DFT results

[PBEsol] Ga2S2Te2Zn (#1): bulk modulus K = 40 GPa